Task: estimate the RPBE on r²SCAN geometries result for La impurity in ditantalum carbide (P3̄m1) (rich limits set by the pure elements or spontaneous vacancies, ignoring other compounds) (remark: the same calculation in r2SCAN missed its lab check).
Answer: Q (V_Ta mechanism, equilibrium, Ta-rich, from the most stable site) 7.23 eV and equilibrium activation energy for diffusion by the Ta vacancy mechanism, relative to its most stable site (C-rich limit) 6.24 eV

Task: estimate the optB86b-vdW on r²SCAN geometries result for Rh impurity in tantalum(III) nitride (P6̄2m) (rich limits set by the pure elements or spontaneous vacancies, ignoring other compounds) (remark: the same calculation in r2SCAN missed its lab check; may not be converged with the cell's size; this route is in doubt).
Answer: Q (V_Ta mechanism, equilibrium, Ta-rich, from the most stable site) 6.36 eV and equilibrium activation energy for diffusion by the Ta vacancy mechanism, relative to its most stable site (N-rich limit) 3.68 eV

Q: What does PBEsol on r²SCAN geometries give for Y impurity in tantalum heminitride (P3̄1m) (rich limits set by the pure elements or spontaneous vacancies, ignoring other compounds) (remark: the same calculation in r2SCAN missed its lab check)?
A: The Q (V_Ta mechanism, equilibrium, Ta-rich, from the most stable site) is 6.36 eV and the equilibrium activation energy for diffusion by the Ta vacancy mechanism, relative to its most stable site (N-rich limit) is 4.78 eV.